DFT results

When P(Te) (site 2 of 5) in TiPt₄Se₅Te₅ (space group P3m1) (20% P) is calculated with HSE06+D3(BJ) (remark: doubtful: the k-mesh, or the interpolation on it, may be too coarse), the net spin magnetic moment per cell is 0.205 μ_B and the maximum local spin moment is 0.070 μ_B.
We ran DFT-r2SCAN on neutral Clᵢ in ilmenite-type sodium manganese trichloride (30-atom cell) and found that its net spin magnetic moment per cell is 29 μ_B and its maximum local spin moment is 4.562 μ_B.